PBEsol predicts that an atomically thin sheet of Zr₃S₅Se (remark: doubtful) has a lattice parameter b of 18.96 Å.

PBEsol predicts that AgAuTe (space group No. 63) has a lattice parameter b of 8.593 Å, a unit-cell parameter c of 7.760 Å, a crystal density of 9.789 g/cc and a mean NN distance of 2.693 Å.

PBE+D3(BJ) predicts that B4NPAs2 (space group Pmm2) has a lattice parameter b of 6.905 Å, a crystal density of 3.351 g/cc and a mean NN distance of 1.727 Å.

PBE+D3(BJ) gives InPS₂Te₂ (space group No. 5) (-2% biaxial strain in the (001) plane) (remark: doubtful) a lattice parameter b of 9.333 Å.

PBEsol predicts that arsenic trioxide (space group No. 56) (remark: doubtful) has a lattice parameter b of 12.37 Å.

PBEsol predicts that Bi₂CuSn (space group No. 12) (at 0.5 GPa) has a lattice parameter b of 4.096 Å, a unit-cell parameter c of 8.947 Å, a crystal density of 10.05 g/cc, a mean NN distance of 2.892 Å and a mean Bi-site bond distance (CN = 3) of 2.772 Å.

PBE gives Mg₁₀GaBi (space group No. 5) a lattice parameter b of 5.493 Å, a crystal density of 3.142 g/cc and a mean NN distance of 3.111 Å.

PBEsol predicts that NaAs (space group No. 19) (remark: doubtful: the cell may not be fully relaxed) has a lattice parameter b of 6.177 Å and a unit-cell parameter c of 10.46 Å.

r2SCAN predicts that an atomically thin sheet of ScTeCl (-1% uniaxial strain along a shortest lattice vector) (remark: doubtful) has a lattice parameter b of 6.253 Å.

PBEsol predicts that an atomically thin sheet of tin monoxide (+1% uniaxial strain in its plane, at right angles to a shortest lattice vector) (remark: doubtful) has a lattice parameter b of 3.808 Å.

PBEsol gives InCuO (space group Cmme) (remark: doubtful) a lattice parameter b of 8.509 Å and a unit-cell parameter c of 4.036 Å.

PBE predicts that InAu₇O₄ (space group No. 12) (+2% biaxial strain in the (100) plane) has a lattice parameter b of 6.738 Å, a unit-cell parameter c of 10.16 Å, a crystal density of 10.99 g/cc and an ε_zz (z normal to the (100) plane) of -3.444 %.